First-principles data

HSE06 hybrid DFT predicts that the neutral hydrogen interstitial (H_i) in tetragonal intermetallic CrCo2Zn2 (I4/mmm) (supercell of 25 atoms) has an electronic density of states near the Fermi level (within about 0.4 eV) of 0.411 states/eV per atom.

BEEF-vdW predicts that La2YO3 (P-3m1) has an electronic density of states near the Fermi level (within about 0.4 eV) of 0.446 states/eV per atom.

optPBE-vdW predicts that Zr2TiSnS2Se6 (P1) has an electronic density of states near the Fermi level (within about 0.4 eV) of 0.226 states/eV per atom.

r2SCAN meta-GGA predicts that substitutional lead on the gallium site (PbGa) in hexagonal intermetallic Hf2Mn3Ga (P63/mmc) (1 in every 6 substituted) has an electronic density of states near the Fermi level (within about 0.4 eV) of 0.861 states/eV per atom.

DFT-LDA gives Co23B6 (Fm-3m) an electronic density of states near the Fermi level (within about 0.4 eV) of 1.180 states/eV per atom, a spin polarization near the Fermi level of -47.78 % and a maximum spin magnetic moment on a single atom of 1.854 μ_B.

GGA-PBEsol predicts that tetragonal intermetallic IrCo2Ni2Al5 (P4mm) has an electronic density of states near the Fermi level (within about 0.4 eV) of 0.435 states/eV per atom, a spin polarization near the Fermi level of 8.49 % and a maximum spin magnetic moment on a single atom of 0.539 μ_B.

vdW-DF-C09 predicts that substitutional rhenium on the cobalt site (ReCo) in trigonal cobalt aluminum silicide Co2AlSi2 (P-3m1) (1 in every 12 substituted) has an electronic density of states near the Fermi level (within about 0.4 eV) of 0.403 states/eV per atom.

MVS gives a neutral vacant scandium site (VSc) in trigonal intermetallic ScTiIr (P31m) (supercell of 27 atoms) an electronic density of states near the Fermi level (within about 0.4 eV) of 0.948 states/eV per atom.